Computed values

| Formula | Symmetry | Case | Functional | Remark | Result |
|---|---|---|---|---|---|
| Si(001)-2×1 with all other surface sites capped by H | - | band of the umbrella of CH3 bonded to Ge (one mode per cell) at the reacting site after the step SiH3CH3(g) → SiH3* + CH3* (at neighbouring atoms of two dimers in one row (bare Ge and bare Ge)), 2.4 nm² cell | rev-vdW-DF2 | the product may have lower forms | harmonic wavenumber 1200 cm-1 |
| one W atom on free-standing pristine monolayer 1H-TaS2 | - | at the transition state for passing through | rev-vdW-DF2 | - | magnitude of z relative to the sheet midplane 1.06 Å; W Bader charge 1.01 e; W magnetic moment (Hirshfeld) 0.00 μB; total spin magnetic moment 0 μB; d_min(W–S) 2.20 Å; d_min(W–Ta) 2.77 Å |
| CHCN* → CH* + CN* on W(110) | - | - | RPBE//rev-vdW-DF2 | not checked against measurements | ΔEr (each adsorbed species calculated separately) -1.34 eV |
| hexagonal NTa | P-6m2 | random distribution of O on the N sublattice, 5.9 per 100 lattice sites, or 12% of the N sites | PBEsol | - | electronic density of states at the Fermi energy, N(EF) 0.19 states/(eV atom) |
| a-In–Ga–Zn–O with cation ratio In:Ga:Zn = 1:3:2 | - | O atom (neighbours Ga at 1.77 Å (which has 3 O), Ga at 1.86 Å (4 O); 2.76 Å from the defect) at an O vacancy (charge +1; the missing O was bonded to 2 Ga and 1 Zn; nearest metals Ga at 1.9 Å, Zn at 2.0 Å, Ga at 2.2 Å, Ga at 3.7 Å and Zn at 3.9 Å) | r2SCAN | a learned potential made the glass; this form is never the stable one in HSE06 | l = 0 component of the spin population in the atom's PAW augmentation sphere 0.004 electrons; p contribution to the atom's net spin in its projector augmented-wave (PAW) sphere 0.048 electrons |
| BN | F-43m | H on N's site, charge -2, H relaxed off the site, like an interstitial beside a vacancy, no free-carrier scattering, 1e20 defects/cm³ | HSE06 (partly with r2SCAN force constants) + T-matrix and Boltzmann transport | the same calculation in r2SCAN missed its lab check on dopants that give free carriers; the defect's scattering is probably a little low; from a small supercell, whose images affect the defect strongly | average phonon-defect scattering rate at 3 THz 0.49 ns⁻¹; average phonon-defect scattering rate at 4 THz 1.6 ns⁻¹; average phonon-defect scattering rate at 6 THz 9.2 ns⁻¹; average phonon-defect scattering rate at 8 THz 33 ns⁻¹; average phonon-defect scattering rate at 12 THz 150 ns⁻¹; average phonon-defect scattering rate at 16 THz 160 ns⁻¹ |
| the reaction ScCp2Cl* + Al(CH3)2Cl* → ScCp2* + Al(CH3)2Cl2* on Al/Sc-terminated Al3Sc(111) | - | - | rev-vdW-DF2 | this method puts whole depositions too far uphill | ΔEr (each adsorbed species calculated separately) 0.37 eV |
| amorphous HfO2 with 6.7 OH per nm² | - | reaction O-H* + Ru(EtCp)2 → O-Ru(EtCp)* + EtCpH (Ru(EtCp)2 = bis(ethylcyclopentadienyl)ruthenium) at a full inhibitor layer of aniline (bound by aniline + OH* → C6H6N* + H2O; 4.2 per nm²), less one molecule per cell,, 1.19 nm² cell, gas at 10 Pa | transition-state theory on r2SCAN+rVV10 | not checked against measurements; no saddle was found; one patch of a glass that a learned potential made; the products lie above the transition state; with estimated vibrations | log10 γ (γ = reaction probability per collision) at 250 °C -15.5 |